Calculated properties

Nb$_2$GeN(10$\bar{1}$0) in P6$_3$/mmc | r²SCAN | vacuum work function 3.91 eV
NbRh(112) in P4/mmm | r²SCAN | vacuum work function 3.86 eV
SmMgCo(150) in Cmcm | r²SCAN | vacuum work function 3.35 eV
Ca$_3$Au$_2$Bi$_2$(041) in Cmmm | r2SCAN+rVV10 | vacuum work function 3.47 eV
Ba3YMg4 in P4/mmm, (112) surface | r²SCAN | vacuum work function 2.63 eV
HfNi6Si4 in R-3m, (10-14) surface, no spin | GGA-PBEsol | vacuum work function 4.76 eV
Y$_3$Pd$_2$Ag$_3$(011) in Cmcm | r2SCAN+rVV10 | vacuum work function 3.89 eV
LaSnBi(130) in Cmcm | r2SCAN+rVV10 | vacuum work function 3.78 eV